| Compound | Symmetry | System | Method | Remark | Result |
|---|---|---|---|---|---|
| ZrCs2Br3I3 | R3m | - | PBE0 | - | computed max. energy gap near EF 3.728 eV; computed energy separation between the highest filled and lowest empty states 3.728 eV |
| PtSnSe4 | P2/m | 2D form, 2 layers | rVV10 | - | mean nearest-neighbor separation 2.604 Å; distance between the outermost atomic planes 8.682 Å; average layer spacing d_avg 5.620 Å |
| zinc-blende GaP | F-43m | (110) surface, 17.3 Å film | DFT (PBEsol) | - | mean nearest-neighbor separation 2.342 Å; film thickness (nucleus to nucleus) 15.80 Å; minimum atomic pair distance r_min 2.318 Å |
| ordered InSe0.5S0.5 | R3m | 2D form, 2 layers | DFT-LDA | - | ionization potential (IP) 5.9 eV |
| Ga3Al2AsSb4 | Imm2 | (100) surface, 4.3 Å film | DFT-LDA | doubtful: it includes the strain energy of another functional's geometry | surface energy per unit area 0.6 J m⁻² |
| AlInCO | P3m1 | (11-20) surface, 8.5 Å film | MACE-MPA-0 (machine-learned potential) | - | surface energy per unit area 0.9 J m⁻² |
| AgTeSe2 | I4/mmm | - | MACE-MPA-0 (machine-learned potential) | - | volume 24 Å³/atom |
| TiSe | Pnma | (001) surface, 12.5 Å film | DFT (PBE) | doubtful: this method may have relaxed the cell to another structure than the given one | mean nearest-neighbor separation 2.532 Å; film thickness (nucleus to nucleus) 11.39 Å; minimum atomic pair distance r_min 2.462 Å |